Mo(110)/w-Al0.67Sc0.33N(0001)/Mo(110) capacitor in short circuit, 8 cation planes thick, ordered alloy with zigzag chains of the rarer cation, bcc Mo strained to fit the film, single domain, with In in place of all the outermost cations at its top interface, polarized away from the top interface, at the interface that the polarization points away from
functional: r2SCAN+rVV10
remark: not checked against measurements; an interface reacted
areal density of contacts between nitrogen in the film and molybdenum in the electrode: 37.4 per nm²
smallest interatomic separation between film-side N and electrode-side Mo: 1.98 Å
average N(film)–Mo(electrode) contact distance: 2.06 Å
areal density of contacts between indium in the film and molybdenum in the electrode: 10.9 per nm²
smallest interatomic separation between film-side In and electrode-side Mo: 2.86 Å
average In(film)–Mo(electrode) contact distance: 3.34 Å

tantalum diboride (space group P6/mmm), point defect Mn_Ta
functional: optB86b-vdW on r2SCAN geometries
remark: not checked against measurements
Mn impurity formation energy, referenced to bulk Mn and bulk Ta: 1.01 eV

a bilayer of WSiGeN4 (N-Ge-N-W-N-Si-N from the bottom) on WSiGeN4 (N-Si-N-W-N-Ge-N from the bottom) sliding from AbBcBbA BaAcAaB to AbBcBbA CbBaBbC stacking, sites lettered from the bottom, anions in capitals
functional: optB86b-vdW
remark: not checked against measurements; this method probably binds layers somewhat too strongly
interlayer binding energy (in AbBcBbA BaAcAaB stacking): 28.05 meV/Å²
sliding barrier (out of AbBcBbA BaAcAaB stacking): 33.53 meV per unit cell
sliding barrier per area (out of AbBcBbA BaAcAaB stacking): 4.426 meV/Å²
sliding barrier (out of AbBcBbA CbBaBbC stacking): 1.83 meV per unit cell

surface reaction Al(N(CH3)2)(acac)(ads) → Al(N(CH3)2)(ads) + acac(ads) on RuAl(110) with Al/Ru termination, acac: acetylacetonate
functional: RPBE//rev-vdW-DF2
remark: this method puts whole depositions too far uphill
ΔEr (each adsorbed species calculated separately): 0.95 eV

amorphous gallium-zinc oxide (1:2 Ga:Zn), Ga atom (bonded to 4 O at 1.80 to 1.87 Å), quenched, defect-free, sample ID 7
functional: r2SCAN with semicore states
remark: such values missed their lab check; a learned potential made the glass
nuclear quadrupole coupling constant C_Q of ⁷¹Ga: 16.1 MHz

amorphous indium-zinc oxide (1:2 In:Zn), O atom (bonded to 1 In and 3 Zn; 2.48 Å from the defect) at an O vacancy (charge 0; the missing O was bonded to 1 In and 3 Zn; nearest metals Zn at 1.6 Å, In at 1.6 Å, Zn at 2.2 Å, Zn at 2.8 Å and In at 3.3 Å)
functional: LAK on r2SCAN geometries
remark: such values missed their lab check; a learned potential made the glass; it may ionize in a larger cell
¹⁷O quadrupole coupling constant (C_Q): 2.58 MHz

moly disilicide (space group I4/mmm), (001) cleavage through a layer of substitutional Ta on Mo sites, C11b, Ta areal density 2.44 atoms/nm², i.e. 1 per 4 primitive cells of the cleavage plane, no net charge, cleavage between layers separated by 1.33 Å, symmetric Si termination
functional: r²SCAN
unrelaxed separation energy at an opening displacement of 0.25 Å: 0.390 J/m^2
unrelaxed separation energy at an opening displacement of 0.45 Å: 1.012 J/m^2
unrelaxed separation energy at an opening displacement of 0.58 Å: 1.460 J/m^2
unrelaxed separation energy at an opening displacement of 0.65 Å: 1.704 J/m^2
unrelaxed separation energy at an opening displacement of 0.9 Å: 2.533 J/m^2
unrelaxed separation energy at an opening displacement of 1.4 Å: 3.810 J/m^2

α-quartz SiO2(10-10) with 7.6 vicinal silanols per nm², etch step (*O)3Si(OH) + H2O(g) → (*O)2Si(OH)2 + *OH (H2O breaking the Si-O back bond), simulation cell of 1.31 nm²
functional: r2SCAN+rVV10
E_HOMO (slab, before reaction, vs. vacuum): -8.50 eV
vacuum-referenced lowest unoccupied eigenvalue of the slab prior to the step: -2.06 eV
change in outward dipole moment per cell from the initial surface to the transition state: 0.20 e Å